{"compound": "Au4As4Se3S", "space_group": "P1", "method": "HSE06+D3", "remark": "doubtful: the cell and its end members may not have kept one structure", "enthalpy of mixing ΔH_mix from the Pca21 end members AuAsS and AuAsSe [meV atom⁻¹]": -1.282}